First-principles data

## cubic Mg3CdTa4Cu16 in P-43m
PET-OMAD-S (machine-learned potential) results
formation energy: 0.07 eV/atom

## Sc4InAl2N7 in Cm, neutral N vacancy (site 5 of 7), 42-atom cell
HSE results
computed width of the largest electronic gap close to EF: 1.635 eV
computed energy gap between occupied and unoccupied states: 0.000 eV

## (0 1 0) monoclinic LaRuSi2 surface in P21/m, 8.2 Å thick film
r2SCAN+SOC results
work function: 3.64 eV

## CsAcTe2 in R-3m
HISS+SOC results
computed electronic band gap: 2.43 eV

## monoclinic ordered Mg0.5Hg0.5Te in C2/c, As substituting for Te (As(Te)), 1/16 substitution
HSE results
computed energy gap between occupied and unoccupied states: 0.000 eV

## trigonal TaSnS3Se in P3m1, Cl substituting for S (Cl(S)) (site 2 of 3), 1/12 substitution
HISS results
density of states within about 0.4 eV of the Fermi energy: 0.346 states/eV per atom

## trigonal GaAl5As4Sb2 in P3m1
r²SCAN results
unit cell dimension a: 4.120 angstrom
c: 20.40 angstrom

## (1 1 1) cubic Y6In2C surface in Fm-3m, 5.6 Å thick film
HSE results
density of states within about 0.2 eV of the Fermi energy: 1.099 states/eV per atom

## BaCa3Zr2Ti2O12 in R3m
GGA-PBEsol results
V/N: 13.0 Å3/atom

## tetragonal Pd3Ni3GeSi5 in P4mm
r²SCAN results
unit cell dimension a: 3.270 angstrom
c: 14.68 angstrom

## (1 0 1) tetragonal Ca3Ag2Zn surface in P4/mmm, 6.9 Å thick film
GGA-PBEsol results
work function: 3.13 eV

## monoclinic BaI2O6 in C2/c, La substituting for Ba (La(Ba)), 1/4 substitution
MS0 results
computed width of the largest electronic gap close to EF: 3.584 eV
computed energy gap between occupied and unoccupied states: 0.000 eV

## orthorhombic Ga2Al3PAs4 in Imm2, neutral Ga vacancy (V(Ga)) (next to 4 As), 30-atom supercell, referenced to the pure elements
HSE results
remark: doubtful: it includes the strain energy of another functional's geometry
defect formation enthalpy ΔHf: 4.75 eV

## PdNiIn2 in Fm-3m
GGA-PBEsol results
elastic constant C44: 58.11 GPa
Voigt-Reuss-Hill Poisson ratio ν_VRH: 0.386
vL (polycrystal): 4.240 km/s
isotropic aggregate VS: 1.827 km/s
elastic-constant Debye temperature TD: 243.3 K

## rhombohedral BaPb2C2O6F2 in R-3m, In substituting for Pb (In(Pb)), 1/8 substitution
r2SCAN+D3(BJ) results
substitution energy: 1.04 eV

## Pd3Ni3Ag2Sn4 in P2/m, neutral Pd vacancy (11-fold site), 24-atom cell, from the pure elements
GGA-PBEsol results
defect formation enthalpy ΔHf: 0.56 eV